Simulation summary

According to PBEsol, Nb₅As₂P₃ in P6̄m2 has a ΔHf of -1.0 eV atom⁻¹. At the HSE06 level, MgAgAlTe3 in Cm shows a ΔHf of -0.7 eV atom⁻¹. At the RPA@r2SCAN level, InAlPAs in P3m1 shows a ΔHf of -0.5 eV atom⁻¹. According to r2SCAN+SOC, TaTiGe₂ in Pmmm has a ΔHf of -0.3 eV atom⁻¹. At the PBEsol level, ZnAuYLa in P4mm shows a ΔHf of -0.6 eV atom⁻¹. At the PBEsol level, FrPdO2 in Cmcm shows a ΔHf of -0.9 eV atom⁻¹. According to rVV10, Nb₂TaS₆ in Cm has a ΔHf of -1.2 eV atom⁻¹. According to MACE-MPA-0 (machine-learned potential), Tl₂MgCaBrCl₅ in P1 has a ΔHf of -1.8 eV atom⁻¹. At the PET-OMat-S (machine-learned potential) level, Cu₄CoTa in F4̄3m shows a ΔHf of 0.1 eV atom⁻¹. According to PBEsol, V₂W₄CN in P3̄m1 has a ΔHf of 0.1 eV atom⁻¹. Experimentally, ZrSi (phase not stated) has a formation enthalpy of -154.81 kJ/mol (298 K). At the PET-OMAD-S (machine-learned potential) level, ZrSi in Fm-3m shows a ΔHf of -0.7 eV atom⁻¹. At the r2SCAN+D3(BJ) level, Ga₂LiNaTe₄ in I4̄ shows a ΔHf of -0.7 eV atom⁻¹. According to PBEsol, V₂Nb₂GeSi in P4mm has a ΔHf of -0.6 eV atom⁻¹. According to r2SCAN, In₂Mg₂Ag₂TeSe₅ in P1 has a ΔHf of -0.8 eV atom⁻¹. According to PBEsol, Sn₂NiCu₅ in I4/mmm has a ΔHf of 0.0 eV atom⁻¹. According to WC, Bi₂NbTaO₁₀ in Amm2 has a ΔHf of -1.6 eV atom⁻¹. At the r2SCAN level, Au₄ScZr₃ in I4mm shows a ΔHf of -0.6 eV atom⁻¹. At the WC level, AlCaF₆ in Fm3̄m shows a ΔHf of -3.1 eV atom⁻¹. According to HSE06, CaSrSb₄ in P1̄ has a ΔHf of -0.7 eV atom⁻¹. At the SevenNet-0 (machine-learned potential) level, TaVN2 in P31m shows a ΔHf of -0.8 eV atom⁻¹. At the PBEsol level, Lu5ScBi3Te3 in Cm shows a ΔHf of -1.0 eV atom⁻¹. According to r2SCAN, Sn₃In₅Ni₄ in P4̄3m has a ΔHf of -0.2 eV atom⁻¹. At the vdW-DF2 level, Na2CdSnCl6 in R3 shows a ΔHf of -1.6 eV atom⁻¹. At the PBEsol level, Mo₃TiTa₂ in P4/mmm shows a ΔHf of -0.1 eV atom⁻¹. At the PBEsol+D3(BJ) level, K₆B₂Sb₃As in P1 (remark: doubtful: it includes the strain energy of another functional's geometry) shows a ΔHf of -0.2 eV atom⁻¹. At the vdW-DF2 level, vacancy-ordered double perovskite RuCs₂Br₆ shows a ΔHf of -1.4 eV atom⁻¹. At the N12 level, Pb3Sn3S4Se2 in P3m1 shows a ΔHf of -0.4 eV atom⁻¹. Experiment gives BaAl2O4 (P63) a formation enthalpy of -557.88 kcal/mol (298 K). At the PBEsol level, barium monoaluminate in I4₁/a shows a ΔHf of -2.7 eV atom⁻¹. According to LDA, Ag₂LaLi in R3̄m has a ΔHf of -0.2 eV atom⁻¹. At the r2SCAN+rVV10 level, Mn₃V₆Ti₂Hf in Immm shows a ΔHf of -0.1 eV atom⁻¹. According to LDA, TiZrSi₂ in Pmc2₁ (remark: doubtful: it includes the strain energy of another functional's geometry) has a ΔHf of -0.9 eV atom⁻¹. According to HSE06, Bi₄O₄TeSe in Cmmm (remark: doubtful: it includes the strain energy of another functional's geometry) has a ΔHf of -0.9 eV atom⁻¹.